rev-vdW-DF2 run on Mo(CH3NCH2)(N(CH3)2) adsorbed on Mo(110) finished: shortest Mo(adsorbate)–Mo(surface) bond length = 2.40 Å, d(C_ads–Mo_surf), shortest = 2.37 Å, d(H_ads–Mo_surf), shortest = 2.12 Å, d(N_ads–Mo_surf), shortest = 2.14 Å, adsorbate C–H bond length = 1.14 Å, maximum Mo-N bond length within the adsorbate = 2.15 Å